First-principles data

DFT (r2SCAN) gives Cl substituting for Ni at the Σ5 (310)[001] symmetric tilt grain boundary in fluorite NiSi2 (solute replacing Ni at 0.6 Å from the GB plane, coverage of 1 atom per 0.92 nm²) (remark: not checked against measurements; the solute relaxes over 1 Å off that site) a segregation energy E_seg (zero: solute substituting in bulk NiSi2, negative: bound) of -2.64 eV.
RPBE predicts that Cl substituting for Si at the coincidence interface of Si-terminated NiSi2(111) with Ti-terminated TiN(111) (one solute atom per 0.88 nm², matched at 7:12 surface cells, rotated by 10.9°, TiN strained by -2.8% and -2.8%) (remark: not checked against measurements; an idealized interface, with no sites tried inside the TiN) has an E_seg at the most stable segregation site, relative to a substitutional site in bulk NiSi2 (negative if bound) of -1.33 eV.